Simulation summary

Task: estimate the MACE-MPA-0 (machine-learned potential) result for the (010) face of tantalum rhodium phosphide TaRhP (Pnma, No. 62) (5.6 Å film).
Answer: surface formation energy 1.91 J/m2